formula & symmetry & method & ε(0) & experimental value \\
\hline
zinc-blende ZnS & - & HSE06 hybrid DFT & 8 & static permittivity = 8.3 (sphalerite, at 10^12 Hz) \\
Pd1 S4 U2 & Fdd2 & PBEsol+U & 28 & - \\
Nb3 O20 V5 & P4 & r2SCAN meta-GGA & 42 & - \\
Ge1 Mn2 O12 Ti3 & Cmmm & r2SCAN+U, with PBEsol+U's ε∞ & 43 & - \\
AgVO3 & Pm & r2SCAN+U & 17 & - \\
ZnTa2O6 & Pbcn & r2SCANh & 38 & static permittivity = 38 (ceramic, 298 K) \\
Ba1 Cd1 Ga1 Na1 S4 & I-4 & r2SCAN meta-GGA & 11 & - \\
Al1 Ba1 F7 Mn1 & C2/c & r2SCAN+U, with HSE06's ε∞ & 11 & - \\
Gd1 O6 Sr1 Ti1 V1 & P2_1 & r2SCAN+U, with HSE06's ε∞ & 46 & - \\
ordered Ge0.5Si0.5As & P2/m & r2SCAN meta-GGA & 8 & - \\
baddeleyite-type titania & P2_1/c & r2SCANh & 25 & TiO2 (rutile, P42/mnm): static permittivity = 85 (microwave substrate) \\
Ti8O13 & R-3 & r2SCAN+U, with HSE06's ε∞ & 20 & - \\
B1 O4 V1 & I-4 & DFT (PBEsol) & 7 & - \\
FeAlF5 & Immm & r2SCAN+U, with HSE06's ε∞ & 6 & - \\
Al2 Be1 N4 Si1 & Pc & r2SCAN meta-GGA & 9 & - \\
Na2Zn2SiS5 & P21 & r2SCAN meta-GGA & 8 & - \\
La1 O6 Ta3 & P6_322 & HSE06 hybrid DFT & 13 & - \\
Cu3 Ge1 Na6 O12 Ti2 & C2/m & r2SCAN, with HSE06's ε∞ & 21 & - \\
orthorhombic yttrium orthoferrite & Pnma & r2SCAN+U, with HSE06's ε∞ & 24 & - \\
Mg1 Nb2 O4 & Pnnm & HSE06 hybrid DFT & 12 & - \\
Rb6Mn2ZrO2F10 & I4/mmm & PBEsol+U & 16 & - \\
BaTaNbO6 & R3 & r2SCANh & 12 & - \\
Ti5WO13 & C2 & HSE06 hybrid DFT & 379 & - \\
LaGaN2 & I-42d & r2SCAN meta-GGA & 28 & - \\